DFT results

DFT-HSE06 gives Cr3 Cu1 in No. 223 a computed band gap of 0.00 eV.
PET-OMat-S (machine-learned potential) gives Cu2 Mo1 Ni3 Pd2 in No. 6 (SL with (m, n) = (2, 2)) an energy of formation of 0.07 eV per atom.
r²SCAN0 predicts that Ge1 O4 Ti1 in No. 141 has a computed band gap of 5.46 eV.
MACE-MPA-0 (machine-learned potential) gives CuSiAsS in R3m an energy of formation of -0.28 eV per atom.
WC gives Co1 Zr2 in No. 139 a net moment of 0.21 μB per atom.
r²SCAN+D3(BJ) predicts that Hf2 S7 Sn1 Te1 Zr1 in No. 6 (SL with (m, n) = (2, 2)) has a volume of 23.9 Å³ per atom.
optB86b-vdW predicts that ordered AgAl₀.₅Ga₀.₅O₂ in No. 166 (SL with (m, n) = (1, 1)) has a mean electron mass of 0.40 electron masses.
DFT-HSE06 gives B1 Cu1 Hg2 Se4 in No. 82 a computed band gap of 0.72 eV.